Zn5Se4S (R3m), Se on Zn's site, site 3a at 0 0 0.6 / r2SCAN with HSE06 band edges / zero-phonon transition energy for hole capture by the q = -2 defect 1.64 eV / relaxation energy for hole capture in charge state -2 0.75 eV / PL band maximum ħω_max for radiative capture of a VBM hole in charge state -2 0.89 eV / emission FWHM at 300 K for hole capture in charge state -2 0.47 eV
N3NbSr2 (C2/c), vacancy on the nitrogen sublattice, at (0.17, 0.34, 0.37), Wyckoff 8f, defect E_form minimized over allowed chemical potentials / r2SCAN with HSE06 band edges (remark: further charges may be stable) / E_f(q = +3, EF = E_VBM) -2.74 eV / E_f(q = +2, EF = E_VBM) -2.64 eV / E_f(q = +1, EF = E_VBM) -1.47 eV / E_f(q = 0, EF = E_VBM) 1.01 eV
BiCr4O14Rb (P21/c), interstitial chromium / r2SCAN with HSE06 band edges (remark: further charges may be stable) / (+4/+5) transition level above the valence band 1.01 eV / (+4/+5) transition level below the conduction band 2.42 eV / (+2/+4) transition level above the valence band 1.48 eV / (+2/+4) transition level below the conduction band 1.94 eV / (+1/+2) double donor level above the valence band 1.89 eV / (+1/+2) double donor level below the conduction band 1.53 eV
SrCaNi3 (P3m1) / r2SCAN+rVV10 / energy per unit area required to peel a layer from the bulk 57.0 meV/Å² / energy of exfoliation 160 meV per atom / monolayer DOS at EF 0.67 per eV per atom / ΔV_vac across the monolayer 0.01 eV / single-layer total magnetization 1.02 μB per formula unit
Mg2SnS4 (Pnma), N on S's site, site 4c at 0.41 0.25 0.3 / r2SCAN with HSE06 band edges / photoluminescence linewidth at 300 K for recombination of a conduction-band electron with the defect in charge state 0 0.51 eV
Al18Cr2Mg3 (Fd-3m), neutral vacancy on the aluminum sublattice, Wyckoff position 96g (0.06, 0.06, 0.33), Al-rich limit / r²SCAN / E_form 0.84 eV
OSe2VY(1 0 0) (C2/m), O termination above Y and, on the other side, Se termination above Se and 2 V / r²SCAN / avg. surface energy γs 0.81 J/m2 / mean tensile surface stress averaged over in-plane directions 0.4 N/m
CsCl-type InRh(1 1 1), half a layer of Rh termination above In / r²SCAN / outward displacement of the outermost Rh atoms relative to the slab centre -0.35 Å
CaMgSe2 (R-3m), calcium on the magnesium site, optimal growth conditions for forming the defect / r2SCAN with HSE06 band edges / defect formation energy with EF halfway between the VBM and CBM 0.14 eV
tribarium silicate (I4/mcm), aluminum substituting for silicon / r2SCAN with HSE06 band edges (remark: further charges may be stable) / photoluminescence linewidth at 300 K for recombination of a conduction-band electron with the defect in charge state 0 0.48 eV
Cd4BeSe5 (I-4), Se vacancy, site 2c at 0 0.5 0.25 / HSE / (0/+2) transition level above the valence band 1.16 eV / (0/+2) transition level below the conduction band 0.81 eV
WC-type molybdenum mononitride (P-6m2), dilute vanadium substituting for molybdenum / r²SCAN (remark: with a chemical potential of 0.0 eV for the replaced atom) / solution enthalpy referenced to the pure solute element -2.02 eV
Au2CaGa4Y(0 0 1) (Amm2), Ca termination above 2 Ga / r²SCAN / workfunction 3.18 eV
Ca3VN3 (Cmcm), N vacancy, site 8g at 0.19 0.62 0.25 / r2SCAN with HSE06 band edges / (+1/+2) double donor level above the valence band 0.31 eV / (+1/+2) double donor level below the conduction band 1.58 eV / (0/+1) donor level above the valence band 1.20 eV / (0/+1) donor level below the conduction band 0.69 eV
ScAlCO (P63mc), (11-20) surface, ending in ScAlCO over ScAlCO / r²SCAN / scalar surface stress ½ Tr f (positive if tensile) -0.6 N/m
Cd2Hg2MgSe5 (I-4m2), neutral vacancy on the selenium sublattice, 2c position, (x, y, z) = (0, 0.5, 0.25), selenium-rich environment / r2SCAN+rVV10 / energy of formation with atoms fixed at their unrelaxed positions 2.43 eV / total magnetic moment change ΔM 0.0 μB
AuBaSb(10-12) (P63/mmc), AuSb termination above 2 Ba / r2SCAN+rVV10 / outward displacement of the outermost Au atoms relative to the slab centre -0.46 Å / outward displacement of the outermost Sb atoms relative to the slab centre 0.00 Å
Mo0.95Mn0.05Te2 (P63/mmc), random alloy / r2SCAN+rVV10 / volume per atom 25.7 Å^3/atom
LaO6PdSb (P312), zirconium substituting for lanthanum / HSE / (0/+1) donor level above the valence band 2.26 eV / (0/+1) donor level below the conduction band 1.29 eV
Br9Cs3Y2(10-11) (R-3c), Br (out of CsBr2) termination above Br, CsBr (out of CsBr2) and Y, from the bulk band edges / r2SCAN+rVV10 / electron affinity 2.88 eV
CuC3NH4I (P-1), N vacancy / r2SCAN+rVV10 with HSE06 band edges / number of unpaired electrons in the 0 charge state 1 / number of unpaired electrons in the -1 charge state 0.00
alpha-Al2O3 (R-3c), N on O's site next to interstitial Cu / r²SCAN (remark: the host may rearrange around N_O–Cu_i(-2)) / metastable (-2/-1) double acceptor level above the valence band 6.33 eV
scheelite-type lutetium vanadate, interstitial vanadium / HSE / (0/+2) transition level above the valence band 2.57 eV / (0/+2) transition level below the conduction band 1.61 eV
Y3Al5O12, N migration by the interstitial mechanism, garnet, charge +3 / HSE (remark: In earlier runs, with structures that HSE06 relaxed itself, its barrier was 1.31 eV, so r2SCAN's may not suit this or the later methods; this method missed its lab check) / activation energy for 3D migration 1.19 eV